Crystal	Case	Functional	Remark	Result
amorphous In-Zn oxide (In:Zn = 1:1)	In atom (bonded to 6 O; 3.76 Å from the defect) at an O vacancy holding one H (charge -1; as H on metal; the missing O was bonded to 3 In and 1 Zn; nearest metals In at 1.7 Å, In at 2.3 Å, In at 2.5 Å, In at 2.5 Å and Zn at 3.5 Å)	LAK on r²SCAN geometries	such values missed their lab check, which had only other elements; a learned potential made the glass; it may ionize in a larger cell; metals trap two of the electrons, and in HSE06 such forms are almost never as stable as charge +1	C_Q(¹¹⁵In) 234 MHz
the gas-phase dissociation SiF2BrI⁺ → SiF2Br⁺ + I	-	ωB97M-V//ωB97X-D3(BJ)	not checked against measurements	ΔE_diss(0 K) 1.39 eV
reaction RuCl2(CO)3(g) + H2(g) → Ru(s) + 3 CO(g) + 2 HCl(g)	-	RPBE//rev-vdW-DF2	this method missed its lab check, putting depositions too far uphill	electronic reaction energy ΔE_r 2.06 eV; Gibbs reaction energy at 200 °C, all gases at 1 bar each -0.10 eV; Gibbs reaction energy at 300 °C, all gases at 1 bar each -0.52 eV; Gibbs reaction energy at 400 °C, all gases at 1 bar each -0.92 eV
a shorted capacitor of polar (Pca21) ZrO2 (001) between Si-ended CoSi2(001) electrodes	8 cation planes thick, fluorite-type CoSi2 strained to fit the film, abrupt single-domain model, polarization counted from cubic fluorite	r²SCAN+rVV10	not checked against measurements	out-of-plane polarisation at the film centre normalised to the bulk value 102 %